clean (110)-oriented GaSb surface, reaction H2S(g) → SH* + H* (dissociative adsorption; SH goes to the Ga atom and H to the Sb atom) at two bonded surface atoms (bare Ga and bare Sb), surface supercell of 1.58 nm² / transition-state theory on r2SCAN+rVV10 (remark: this method missed its lab check on barriers) / log10 of the reaction rate per free site in s⁻¹ from the gas at 1 Torr and 400 °C: 0.3 / log10 of the reaction rate per free site in s⁻¹ from the gas at 1 Torr and 550 °C: 0.7 / log10 of the reaction rate per free site in s⁻¹ from the gas at 1 Torr and 700 °C: 1.0 / log10 of the rate constant in s⁻¹ from the adsorbed state at 400 °C: 5.5 / log10 of the rate constant in s⁻¹ from the adsorbed state at 550 °C: 6.9 / log10 of the rate constant in s⁻¹ from the adsorbed state at 700 °C: 7.8
reaction Ni(acac)2* → Ni(acac)* + acac* on Ni/Si-terminated NiSi(111) precovered with 5.2 Cl per nm², 1.54 nm² cell, acac: acetylacetonate / harmonic transition-state theory on RPBE//rev-vdW-DF2 (remark: the layer rearranges into a higher form than its reference, and a lower one may exist; the search may have missed a lower arrangement of the layer; a lower path may have been missed; the saddle is mainly another motion than the bond's breaking; may be too fast, as any rise to the separated fragments isn't counted; DFT didn't follow the whole path; the reactant is unbound in this method, so this means little) / log10 of the forward rate constant in s⁻¹ at 200 °C: 10.0 / log10 of the forward rate constant in s⁻¹ at 300 °C: 10.6 / log10 of the forward rate constant in s⁻¹ at 400 °C: 11.0
rutile GeO2 in P42/mnm, Ni_Ge, charge -1, spin 1/2, about D2h symmetry, nucleus: O with 2 Ge at 1.85 to 1.88 Å and 1 Ni at 1.88 Å, 1.88 Å from the atom with the most spin, mean of 4 alike / HSE06 hybrid DFT / ¹⁷O isotropic hyperfine coupling constant: -12.5 MHz / electron–nuclear dipolar coupling constant T for ¹⁷O (A∥ = A_iso + 2T): 0.94 MHz / oxygen-17 quadrupole coupling constant (QCC): 8.99 MHz / asymmetry parameter of the electric-field-gradient (EFG) tensor: 0.14 / atomic spin population (Voronoi partitioning): -0.014 electrons / local s-channel spin population (PAW-sphere projection): 0.001 electrons
zinc-blende ZnS in F-43m, Sc on Zn's site / HSE06 hybrid DFT (remark: this method missed its lab check on levels) / ZPL energy for hole capture by the 0 charge state: 3.05 eV / structural relaxation energy after a defect of charge 0 captures a hole: 0.32 eV / mean phonon energy ħω for hole capture at q = 0: 37 meV / Huang–Rhys factor (lower bound) for hole capture in the 0 charge state: 8.6 / crossing-point barrier for nonradiative multiphonon hole capture by the center in charge state 0: 5.84 eV / peak photon energy emitted if hole capture by the 0 charge state is radiative: 2.73 eV
ordered Hf0.5Zr0.5O2 in Pc, Sc_Hf-Al_Zr, polar orthorhombic phase, Hf and Zr in alternate (001) planes, charge -1, spin 1/2, about C1 symmetry, nucleus: O with 2 Zr at 2.01 to 2.26 Å and 1 Hf at 2.13 Å, 2.63 Å from the atom with the most spin / r2SCAN on HSE06 geometries (remark: this charge is never the stable one; in a test radical the isotropic part was over 25% off the all-electron value) / ¹⁷O isotropic hyperfine coupling constant: -15.5 MHz / electron–nuclear dipolar coupling constant T for ¹⁷O (A∥ = A_iso + 2T): -12.8 MHz
Y_1 on monolayer WSe2 / r2SCAN+rVV10 / d(ad–Se), shortest, most stable site: 2.79 Å / perpendicular height over the clean surface's highest atom, in the most favorable site: 2.03 Å / net Bader charge at the lowest-energy adsorption site: 0.99 e / adatom local spin magnetic moment, magnitude, by Hirshfeld analysis at the energetically most favorable site: 1.53 Bohr magnetons
gaseous LaH2(OH), name: dihydrido(hydroxo)lanthanum / binary-encounter-Bethe (BEB) theory on G0W0 levels//ωB97X-D3(BJ) (remark: not checked against measurements) / electron-impact total ionization cross section (TICS) at 70 eV: 9.72 Å² / electron-impact total ionization cross section (TICS) at 100 eV: 9.19 Å² / electron-impact total ionization cross section (TICS) at 200 eV: 7.06 Å² / electron-impact total ionization cross section (TICS) at 500 eV: 4.06 Å² / electron-impact total ionization cross section (TICS) at 1000 eV: 2.44 Å²
Rh(hfac)(CO)2 adsorbed on Rh(111) precovered with 2.5 CH3 per nm², 1.57 nm² cell, hfac: hexafluoroacetylacetonate / rev-vdW-DF2 (remark: the search may have missed a lower arrangement of the layer) / maximum C–C bond distance in the adsorbate: 1.54 Å / longest C–F bond in the adsorbed species: 1.36 Å